Task: estimate the GGA-PBEsol result for the band of the rock of CH3 bonded to Si (mixed with the antisymmetric Si-C stretch of CH3 bonded to Si; the 3rd highest in wavenumber of 3 such; one mode per cell) at the reacting site before the step O-SiMe3* + BCl3 → O-BCl2* + SiMe3Cl (earlier: SiMe3(NMe2) binds at O-H and loses NMe2 as HNMe2) on alpha-cristobalite SiO2 (101) surface carrying 4.9 × 10¹⁴ single silanols/cm² (simulation cell of 1.6 nm²) (remark: not checked against measurements; rough, from few k-points).
Answer: infrared intensity (per cell, summed over both in-plane directions) 12 km/mol

Q: What does GGA-PBEsol give for the band of the symmetric C-H stretch of CH3 bonded to Si (one mode per cell) at the reacting site after the step SiMe3(NMe2) → SiMe3* + NMe2* on clean β-Si3N4(0001) surface (simulation cell of 1.5 nm²) (remark: not checked against measurements; the product may have lower forms)?
A: The infrared intensity (per cell, field normal to the surface) is 0.7 km/mol.

Task: estimate the r2SCAN+rVV10 result for the band of the Si-O stretch of O bonded to Mo and Si (mixed with the antisymmetric Mo-O stretch of O bonded to Mo and Si; the lower in wavenumber of 2 such; one mode per cell) at the reacting site after the step O-H* + O-MoO2Cl* → (O)2MoO2* + HCl (earlier: MoO2Cl2 binds at O-H and loses Cl as HCl) on Si(100)-(2×1):H,OH (one of each per dimer, OH at the same end of every dimer in a row) (simulation cell of 1.2 nm²) (remark: not checked against measurements; the product may have lower forms).
Answer: infrared intensity (per cell, field normal to the surface) 0.0 km/mol